Computed values

| Formula | Symmetry | System | Functional | Remark | Energy of formation [eV] |
|---|---|---|---|---|---|
| Sn₂Ge₃SiN₈ | #160 | neutral V_Ge center, 28-site supercell, all Δμ = 0 relative to the elemental phases | r²SCAN | - | 6.77 |
| Sn₄GeSi₃ | #160 | neutral V_Si center (next to 3 Si and 1 Sn), 32-site supercell, all Δμ = 0 relative to the elemental phases | LDA | - | -0.15 |
| Hf₄FeZn₃ | #123 | neutral V_Fe center, 32-site supercell, all Δμ = 0 relative to the elemental phases | MACE-MPA-0 (machine-learned potential) | - | 1.56 |
| La₆Bi₃SbTe₂ | #12 | neutral V_La center (next to 3 Bi and 3 Te), 36-site supercell, all Δμ = 0 relative to the elemental phases | HSE06 | doubtful: it includes the strain energy of another functional's geometry | 2.85 |
| Sr₂CaAu₂ | #127 | neutral V_Au center, 40-site supercell, all Δμ = 0 relative to the elemental phases | GGA-PBEsol | - | 1.60 |
| Ti₃WAl₂ | #123 | neutral V_W center, 24-site supercell, all Δμ = 0 relative to the elemental phases | r2SCAN+D3(BJ)-ATM | - | 2.60 |
| SnGe₅ | #156 | neutral V_Ge center (site 2 of 10), 48-atom supercell, Sn-rich conditions | MACE-MPA-0 (machine-learned potential) | - | 2.00 |
| Ba₂ZnGa₄Ge₃ | #115 | neutral V_Ga center (site 2 of 3), 30-site supercell, all Δμ = 0 relative to the elemental phases | GGA-PBEsol | - | 0.35 |